{"formula": "Mg1 W1", "sg": "#65", "case": "silver substitutional on magnesium (Ag_Mg), -1% (010) epitaxial strain, dopant fraction 1/18", "xc": "DFT (PBEsol)", "cell parameter a [Å]": 3.321, "unit cell dimension b [Å]": 4.245, "c [Å]": 4.651, "mean dopant-site bond length (CN = 14) [Å]": 2.951, "change in cell volume per atom [%]": -0.259}
{"formula": "As5 Ga5 In1 P1", "sg": "#156", "xc": "DFT (PBEsol)", "cell parameter a [Å]": 4.024, "c [Å]": 19.78}
{"formula": "Cu1 Mg1 Sb1", "sg": "#119", "case": "neutral copper antisite on the antimony site (Cu_Sb), -1.5% biaxial (001) strain, 24-atom supercell, elemental reference states", "xc": "DFT (PBE)", "remark": "doubtful: it includes the strain energy of another functional's geometry", "E_f [eV]": 1.21}
{"formula": "Mo1 Nb1 S4", "sg": "#8", "case": "nanosheet, layer count 2", "xc": "PBE+D3(BJ)", "D(E) averaged from about 0.2 eV below to about 0.2 eV above EF [states/eV per atom]": 0.339}
{"formula": "(11-20)-oriented Cd1 S2 Zn1 surface", "sg": "#156", "case": "3.9-Å-thick slab", "xc": "PBE+D3", "electron affinity [eV]": 3.42}
{"formula": "(010)-oriented Ge1 O4 Sn1 surface", "sg": "#65", "case": "6.6-Å-thick slab", "xc": "DFT (r2SCAN)", "specific surface energy [J/m^2]": 1.15}
{"formula": "La1 O12 Sc4 Y3", "sg": "#6", "xc": "DFT (PBEsol)", "formation energy [eV/atom]": -3.65}
{"formula": "(100)-oriented Hf1 O4 Sn1 surface", "sg": "#12", "case": "10.5-Å-thick slab", "xc": "DFT (r2SCAN)", "electron affinity [eV]": 3.75}
{"formula": "epsilon-Ag3Sn", "sg": "Pmmn", "case": "neutral Ag-on-Sn antisite, 32-atom cell, Ag-rich", "xc": "MACE-MPA-0 (machine-learned potential)", "E_f [eV]": 0.03}
{"formula": "Ge1 Sb2 Te4", "sg": "#160", "case": "nanosheet, 1 layer thick", "xc": "rev-vdW-DF2", "formation energy [eV/atom]": -0.06}
{"formula": "cubic AlP", "xc": "PBE+D3(BJ)", "formation energy [eV/atom]": -0.58, "measured": "formation enthalpy = -0.865 eV/atom (zinc blende, 298 K)"}
{"formula": "(001)-oriented Ruddlesden-Popper Ba2SnO4 surface", "case": "13.3-Å-thick slab", "xc": "vdW-DF-cx", "E_vac − E_VBM [eV]": 3.51}
{"formula": "Nb1 O4 S4 Ta5", "sg": "#6", "xc": "DFT (PBE)", "D(E) averaged from about 0.4 eV below to about 0.4 eV above EF [states/eV per atom]": 0.375}
{"formula": "(100)-oriented Al1 Ga4 P5 surface", "sg": "#119", "case": "3.9-Å-thick slab", "xc": "DFT (PBE)", "E_vac − E_VBM [eV]": 5.69}
{"formula": "Cd1 I2", "case": "aluminum substitutional on cadmium (Al_Cd) in a sheet, with 14.3% aluminum and +2.25% equibiaxial strain in the sheet plane", "xc": "DFT (PBEsol)", "vertical distance between the top and bottom atoms [Å]": 3.345, "mean dopant-site bond length (CN = 6) [Å]": 2.962, "change in the in-plane area per atom [%]": 0.000}
{"formula": "Al8 As1 P4 Sb3", "sg": "#160", "xc": "DFT (PBEsol)", "density [g/cm³]": 3.392, "mean nearest-neighbor separation [Å]": 2.434, "cell parameter a [Å]": 8.132, "c [Å]": 20.00, "mean interatomic distance between arsenic and its 4 nearest neighbouring atoms [Å]": 2.475, "mean interatomic distance between antimony and its 4 nearest neighbouring atoms [Å]": 2.595}